[r2SCAN+rVV10] amorphous HfO2 film surface with an areal OH density of 6.7/nm², reaction MoO2Cl2 → MoO2Cl* + Cl* at a full inhibitor layer of (dimethylamino)trimethylsilane (bound by SiMe3(NMe2) + H* → SiC3H9* + C2H7N; 2.5 per nm²), cell footprint 1.19 nm² (remark: one patch of a glass that a learned potential made): Bader charge on the reacting Hf atom in the transition state = 2.68 e, Bader charge on the reacting O atom in the transition state = -1.35 e, Bader charge on the reacting Mo atom in the transition state = 2.48 e, Bader charge on the reacting Cl atom in the transition state = -0.51 e